Calculated properties

[HSE] CoAl3 [P6_3/mmc], +0.75% strain applied along the [0001] axis: calculated band gap = 0.0 eV